First-principles data

At the RPBE//rev-vdW-DF2 level, the reaction CH3CH2OH* → CH3CHOH* + H* on Ru(0001) precovered with 1.9 (EtCp) per nm² (1.59 nm² cell) (remark: it binds differently on the clean surface; the clean surface's cell may differ in width) shows a coverage-induced shift of the transition-state energy from its clean-surface value, both relative to the gas phase of 0.97 eV.